1. Hf<sub>3</sub>AsN(130) surface (#63), slab: large: RPBE energy of adsorption of OH (GGA-RPBE) -1.69 eV
2. Cu<sub>3</sub>AsSe<sub>4</sub>(102) surface (#121): RPBE energy of adsorption of OH (GGA-RPBE) 0.63 eV, energy of chlorine adsorption with the revised Perdew–Burke–Ernzerhof (RPBE) functional 0.27 eV, RPBE ΔΔE_ads (Cl − OH) -0.359 eV
3. Al<sub>2</sub>Zn<sub>2</sub>La(112) surface (#139): RPBE energy of adsorption of OH (GGA-RPBE) -0.82 eV, energy of chlorine adsorption with the revised Perdew–Burke–Ernzerhof (RPBE) functional -1.53 eV, RPBE ΔΔE_ads (Cl − OH) -0.715 eV
4. ZnNi<sub>5</sub>Fe<sub>4</sub>(001) surface (#47), slab: large: RPBE energy of adsorption of OH (GGA-RPBE) -0.37 eV, energy of adsorption of OOH (GGA-RPBE) 2.95 eV, E<sub>ads</sub>(OH) − E<sub>ads</sub>(OOH) (RPBE) -3.32 eV
5. Zr<sub>3</sub>Hf (#194): RPBE (remark: −1.80 eV and −1.88 eV on other faces) energy of adsorption of OH (GGA-RPBE) -2.16 eV
6. Zr2SbP (P63/mmc), (10-10) surface: RPBE energy of adsorption of OH (GGA-RPBE) -1.037 eV
7. GaNi<sub>4</sub>Fe<sub>3</sub>(114) surface (#139): RPBE energy of adsorption of OH (GGA-RPBE) -0.38 eV, energy of chlorine adsorption with the revised Perdew–Burke–Ernzerhof (RPBE) functional -1.22 eV, RPBE ΔΔE_ads (Cl − OH) -0.836 eV
8. kotulskite (palladium monotelluride), (10-10) surface: RPBE energy of adsorption of OH (GGA-RPBE) 0.98 eV, energy of adsorption of OOH (GGA-RPBE) 4.27 eV, E<sub>ads</sub>(OH) − E<sub>ads</sub>(OOH) (RPBE) -3.285 eV
9. GaFeMn<sub>4</sub>(100) surface (#65), slab: large: RPBE (remark: relaxed again to an a axis 18% shorter than its try's) energy of adsorption of OH (GGA-RPBE) -0.80 eV, energy of adsorption of OOH (GGA-RPBE) 2.95 eV, E<sub>ads</sub>(OH) − E<sub>ads</sub>(OOH) (RPBE) -3.757 eV
10. InHg<sub>3</sub>Mg<sub>4</sub> (#47): RPBE (remark: relaxed again to a volume 9% larger than its try's) energy of adsorption of OH (GGA-RPBE) -1.04 eV, energy of chlorine adsorption with the revised Perdew–Burke–Ernzerhof (RPBE) functional -1.49 eV, RPBE ΔΔE_ads (Cl − OH) -0.45 eV
11. Mn6AlSi (C2/m), (010) surface, slab: large: RPBE (remark: relaxed again to an a axis 14% shorter than its try's) energy of adsorption of OH (GGA-RPBE) -0.79 eV
12. SrIr4Ge6 (I-42m): RPBE energy of adsorption of OH (GGA-RPBE) -0.56 eV, energy of adsorption of OOH (GGA-RPBE) 2.73 eV, E<sub>ads</sub>(OH) − E<sub>ads</sub>(OOH) (RPBE) -3.289 eV